DFT results

At the ωB97M-V//ωB97X-D3(BJ) level, the gas-phase dissociation AlEt⁺ → Al + C2H5⁺ (remark: not checked against measurements) shows a dissociation energy (T = 0 K) of 3.39 eV.